First-principles data

crystal, case, method, remark, "standard deviation of the full EPR spectrum due to In, Ga and H hyperfine splittings [mT]", "standard deviation σ of the entire In, Ga and H hyperfine pattern in ESR after removing the nucleus with the largest contribution [mT]", effective fraction of the ~170-atom cell over which the spin is delocalised (participation ratio)
amorphous InGaZnO4 quenched at 270 K/ps, "O vacancy (charge +1; the missing O was bonded to 1 In, 1 Ga and 2 Zn; nearest metals Ga at 1.8 Å, In at 2.1 Å, Zn at 2.3 Å, Zn at 2.5 Å and In at 3.6 Å)", r²SCAN, not checked against measurements; a learned potential made the glass; this form is never the stable one in HSE06, 90.8, 57.3, 0.054